DFT results

orthorhombic CaRu$_2$O$_4$ (calcium ruthenium oxide) (Pnma)
functional: DFT (r2SCAN)
density: 6.65 g/cm³
energy above competing phases: 101 meV/atom
cohesive energy: 5.36 eV/atom

cubic La$_3$GdO (lanthanum gadolinium oxide) (Pm$\bar{3}$m)
functional: r2SCAN+rVV10
density: 7.08 g/cm³
energy above competing phases: -1 meV/atom
cohesive energy: 5.23 eV/atom
states at Fermi level: 0.78 per eV per atom

monoclinic LaHfO$_6$As (P2/c)
functional: r2SCAN+rVV10
density: 7.05 g/cm³
energy above competing phases: 25 meV/atom
cohesive energy: 6.49 eV/atom

hexagonal Zr$_3$Ta$_3$OsSi$_2$ (zirconium tantalum osmium silicide) (P$\bar{6}$2m)
functional: DFT (r2SCAN)
density: 10.72 g/cm³
cohesive energy: 7.05 eV/atom
states at Fermi level: 0.55 per eV per atom

monoclinic Ag$_4$CoS$_3$ (silver cobalt sulfide) (Cc)
functional: r2SCAN+rVV10
density: 6.39 g/cm³
energy above competing phases: 94 meV/atom
cohesive energy: 3.51 eV/atom

HfMn2 (R-3m)
functional: DFT (r2SCAN)
density: 10.24 g/cm³
cohesive energy: 4.42 eV/atom
states at Fermi level: 0.641 per eV per atom

cubic platinum digermanide (PtGe$_2$) (Fm$\bar{3}$m), spin polarization neglected
functional: DFT (r2SCAN)
density: 10.38 g/cm³
cohesive energy: 4.75 eV/atom
states at Fermi level: 0.368 per eV per atom

hexagonal Ta$_5$B$_4$ (tantalum boride) (P6/mmm), spin polarization neglected
functional: DFT (r2SCAN)
density: 14.60 g/cm³
cohesive energy: 7.93 eV/atom
states at Fermi level: 0.219 per eV per atom

rhombohedral Zn$_2$Ni$_2$O$_5$ (R$\bar{3}$m)
functional: r2SCAN+U
density: 6.31 g/cm³
energy above competing phases: 141 meV/atom

tetragonal mercurous chloride (HgCl) (I4/mmm)
functional: DFT (r2SCAN)
density: 6.94 g/cm³
cohesive energy: 1.59 eV/atom
lab value: density 7.15 g/cm³ (calomel, tetragonal), cohesive energy 631.21 kJ/mol for Hg2Cl2 (enthalpy of atomisation at 298 K)

monoclinic SrZnS$_2$ (strontium zinc sulfide) (P2$_1$/c)
functional: DFT (r2SCAN)
density: 3.69 g/cm³
energy above competing phases: 99 meV/atom
cohesive energy: 3.92 eV/atom

KGa2SbSe2 (P-4m2)
functional: r2SCAN+rVV10
density: 4.66 g/cm³
energy above competing phases: 101 meV/atom
cohesive energy: 3.25 eV/atom

monoclinic Ti$_2$GaSiN$_5$ (P2$_1$/c)
functional: DFT (r2SCAN)
density: 4.28 g/cm³
energy above competing phases: 70 meV/atom
cohesive energy: 5.83 eV/atom
states at Fermi level: 0.19 per eV per atom

hexagonal CuFeRh$_2$O$_5$ (copper iron rhodium oxide) (P$\bar{6}$m2)
functional: r2SCAN+U
density: 6.60 g/cm³
energy above competing phases: 36 meV/atom

Sr3AsN (Pnma)
functional: DFT (r2SCAN)
density: 4.43 g/cm³
energy above competing phases: -86 meV/atom
cohesive energy: 3.71 eV/atom

triclinic SnCrSeO$_4$ (P$\bar{1}$)
functional: r2SCAN+U+rVV10
density: 5.47 g/cm³
energy above competing phases: 54 meV/atom

FeB-type zirconium monogermanide
functional: DFT (r2SCAN)
density: 7.23 g/cm³
energy above competing phases: -27 meV/atom
cohesive energy: 5.66 eV/atom
states at Fermi level: 0.17 per eV per atom

cubic intermetallic NaPd$_2$ (Fd$\bar{3}$m)
functional: DFT (r2SCAN)
density: 7.37 g/cm³
cohesive energy: 3.27 eV/atom
states at Fermi level: 0.505 per eV per atom

monoclinic Ir$_3$Pt$_2$P$_2$ (iridium platinum phosphide) (C2/c)
functional: r2SCAN+rVV10
density: 16.84 g/cm³
energy above competing phases: 253 meV/atom
cohesive energy: 6.18 eV/atom
states at Fermi level: 0.42 per eV per atom

trigonal TiC$_{30}$Sb$_3$Te$_6$ (P3)
functional: DFT (r2SCAN)
density: 4.14 g/cm³
energy above competing phases: 18 meV/atom
cohesive energy: 6.42 eV/atom
states at Fermi level: 0.01 per eV per atom

tetragonal RbMnP (rubidium manganese phosphide) (I4/mmm)
functional: r2SCAN+rVV10
density: 2.96 g/cm³
cohesive energy: 3.25 eV/atom
states at Fermi level: 0.354 per eV per atom

cubic Cd$_3$RhO$_6$ (cadmium rhodium oxide) (Ia$\bar{3}$)
functional: DFT (r2SCAN)
density: 6.83 g/cm³
energy above competing phases: 124 meV/atom
cohesive energy: 3.49 eV/atom

rhombohedral Fe$_5$Si$_2$S (R$\bar{3}$m)
functional: DFT (r2SCAN)
density: 6.21 g/cm³
energy above competing phases: 124 meV/atom
cohesive energy: 4.64 eV/atom
states at Fermi level: 0.34 per eV per atom

orthorhombic Al$_2$ZrO$_5$ (aluminum zirconium oxide) (Pbam)
functional: DFT (r2SCAN)
density: 4.83 g/cm³
energy above competing phases: 64 meV/atom
cohesive energy: 6.79 eV/atom